{"formula": "monoclinic AuAg2Cs3Cl6", "sg": "C2/m, no. 12", "xc": "r2SCAN", "volume [Å^3/atom]": 49}
{"formula": "ZnIn2O4", "sg": "Imma", "xc": "r²SCAN+D4", "calculated lowest direct band-gap energy E_dir [eV]": 0.988}
{"formula": "tetragonal AuV", "sg": "P4/mmm, no. 123", "xc": "HSE06", "remark": "doubtful: it includes the strain energy of another functional's geometry", "formation energy from the elements [eV atom⁻¹]": 0.1}
{"formula": "Mg4Hg2Te3S3", "sg": "P1", "xc": "DSH+SOC", "calculated lowest direct band-gap energy E_dir [eV]": 2.222}
{"formula": "rhombohedral Zr2NaPTe2", "sg": "R-3m, no. 166", "xc": "PBEsol", "formation energy from the elements [eV atom⁻¹]": -1.2}
{"formula": "monoclinic ordered Hg0.5Zn0.5S0.25Te0.75", "sg": "Pm, no. 6", "case": "under 4 GPa", "xc": "Stillinger-Weber (force field)", "lowest zone-centre optic mode frequency (negative when imaginary) [cm-1]": 38.21}
{"formula": "2H-InAs", "case": "[0001] axis strained uniaxially by +0.8%", "xc": "r2SCAN", "ΔE vs. the undeformed cell [meV per atom]": 0.576, "σ (uniaxial, tension positive) [GPa]": 0.809}
{"formula": "ilmenite-type ZnSiO3", "sg": "R-3, no. 148", "case": "-2.25% [1-100] uniaxial strain, lateral dimensions fixed", "xc": "PBEsol", "ΔE vs. the undeformed cell [meV per atom]": 6.364, "σ (uniaxial, tension positive) [GPa]": -10.26}
{"formula": "cubic Al4Cr", "sg": "Im-3m, no. 229", "xc": "MACE-MPA-0 (machine-learned potential)", "formation energy from the elements [eV atom⁻¹]": 0.1, "experimental value": "Al4Cr (phase not stated): formation enthalpy -16.4 kcal/mol (298 K)"}
{"formula": "tetragonal ordered IrGa0.5Al0.5", "sg": "P4/mmm, no. 123", "xc": "PBEsol", "Debye characteristic temperature from elastic data [K]": 300.3}
{"formula": "CrFe5Ir2N2", "sg": "I4/mmm", "xc": "PET-OMat-S (machine-learned potential)", "Debye characteristic temperature from elastic data [K]": 378.1}
{"formula": "NaYSSe", "sg": "R3m", "xc": "HSE06", "calculated lowest direct band-gap energy E_dir [eV]": 3.820}
{"formula": "hexagonal Ag3Ti", "sg": "P63/mmc, no. 194", "xc": "LDA", "calculated electronic band gap [eV]": 0.0}
{"formula": "LaYW2N6", "sg": "Amm2", "xc": "PBEsol", "volume [Å^3/atom]": 14}
{"formula": "CaB2C2", "sg": "I4/mcm", "xc": "PBEsol", "Voigt–Reuss–Hill shear modulus [GPa]": 100.1, "VRH Young's modulus [GPa]": 242.8, "elastic stiffness c11 [GPa]": 442.1, "elastic stiffness c12 [GPa]": 229.1, "elastic stiffness c13 [GPa]": 19.69}
{"formula": "trigonal MnMgTeO6", "sg": "P312, no. 149", "xc": "HSE06", "remark": "not the ground state", "formation energy from the elements [eV atom⁻¹]": -1.6}
{"formula": "rhombohedral InNa3I6", "sg": "R-3, no. 148", "xc": "PET-OMAD-S (machine-learned potential)", "bulk modulus B [GPa]": 12}
{"formula": "rhombohedral Ag3Cs3P2", "sg": "R-3m, no. 166", "xc": "PBEsol", "elastic stiffness c13 [GPa]": 19.05, "elastic stiffness c33 [GPa]": 44.88, "elastic stiffness c44 [GPa]": 9.12, "ν_VRH": 0.341, "longitudinal wave velocity of the polycrystalline aggregate [km/s]": 2.546, "vt (polycrystal) [km/s]": 1.251}
{"formula": "orthorhombic In5Sb3Se3", "sg": "Pmm2, no. 25", "xc": "GAM", "volume [Å^3/atom]": 37}
{"formula": "monoclinic Zn2CdSeTe2", "sg": "P2, no. 3", "case": "[010] axis strained uniaxially by +1.2%", "xc": "PBEsol", "lowest zone-centre optic mode frequency (negative when imaginary) [cm-1]": 23.08}
{"formula": "monoclinic Na2K2GeO4", "sg": "C2/m, no. 12", "xc": "rVV10", "volume [Å^3/atom]": 15}
{"formula": "monoclinic Ta2Mg2O7", "sg": "C2/m, no. 12", "xc": "r2SCAN", "lowest zone-centre optic mode frequency (negative when imaginary) [cm-1]": 27.19, "average electronic part of the relative permittivity": 3.316, "direction-averaged n(0)": 1.821}
{"formula": "In4Sb3P", "sg": "P-43m", "xc": "PBEsol", "longitudinal wave velocity of the polycrystalline aggregate [km/s]": 3.696, "vt (polycrystal) [km/s]": 1.958, "Debye characteristic temperature from elastic data [K]": 204.9}
{"formula": "rhombohedral ordered In0.25Al0.75As0.25Sb0.75", "sg": "R3m, no. 160", "case": "fixed GaAl3AsSb3 cell", "xc": "HSE06", "lowest zone-centre optic mode frequency (negative when imaginary) [cm-1]": 32.10}
{"formula": "Sc2GaAlN4", "sg": "I-4", "xc": "M11", "calculated lowest direct band-gap energy E_dir [eV]": 9.209}
{"formula": "tetragonal ZnHf", "sg": "P4/nmm, no. 129", "xc": "PBEsol", "formation energy from the elements [eV atom⁻¹]": -0.2}
{"formula": "trigonal Al2SrH2", "sg": "P-3m1, no. 164", "case": "fixed SrGa2H2 cell", "xc": "PBEsol", "density of states within about 0.2 eV of the Fermi energy [states/eV per atom]": 0.075, "orientationally averaged unscreened plasma frequency [eV]": 2.238, "basal-plane Drude plasma energy ħω_p [eV]": 2.267, "⟨ρλ⟩ (orientational average) [10⁻¹⁶ Ω m²]": 65.25, "(ρλ)_ab [10⁻¹⁶ Ω m²]": 64.06}
{"formula": "GeSi5", "sg": "I-4m2", "xc": "r2SCAN", "volume [Å^3/atom]": 21}
{"formula": "rhombohedral ordered Cd0.6Mg0.4Se0.4Te0.6", "sg": "R3m, no. 160", "xc": "PBEsol", "volume [Å^3/atom]": 31}
{"formula": "rhombohedral InSiP", "sg": "R3m, no. 160", "xc": "r2SCAN", "crystal density [g/cm3]": 4.062, "mean NN distance [Å]": 2.422, "lattice constant a [Å]": 4.038, "lattice parameter c [Å]": 30.21, "mean In-site bond distance (CN = 4) [Å]": 2.537}
{"formula": "rhombohedral CdNi2Ba", "sg": "R-3m, no. 166", "xc": "r2SCAN", "volume [Å^3/atom]": 23}
{"formula": "LiAg2Ga3O6", "sg": "C2/m", "xc": "PBEsol", "volume [Å^3/atom]": 12}